When Ar at the Σ3 (110) twist grain boundary in bcc Mo (one solute atom per 0.84 nm²) is calculated with r2SCAN (remark: not checked against measurements), the surface binding energy of the solute relative to a substitutional site in bulk Mo, negative for binding, at the most stable site on either fracture surface is -8.56 eV.

When Al at the Mo/TaN coincidence phase boundary, (110) plane of Mo against the N-terminated (0001) plane of WC-type TaN (Γ = 1/1.05 atoms/nm², 15:14 interface supercell, twisted by 0.4°, TaN lattice strained 1.4% and -0.7%) is calculated with r2SCAN (remark: not checked against measurements; an idealized interface, with no sites tried inside the TaN; the fracture surfaces are metastable), the ΔE_seg^s, bulk Mo substitutional site → Mo fracture surface (negative if segregation is favored) is -1.04 eV.

When Si impurity at the coincidence-matched Mo(110)/bilayer-graphene heterointerface (one solute atom in 1.12 nm², cells matched 16:22 at the surfaces, in-plane twist 6.2°, graphene strains -0.1% and -2.6%) is calculated with r2SCAN+rVV10 (remark: not checked against measurements; an idealized interface, with no sites tried inside the graphene), the ΔE_seg^s, bulk Mo substitutional site → Mo fracture surface (negative if segregation is favored) is -1.31 eV.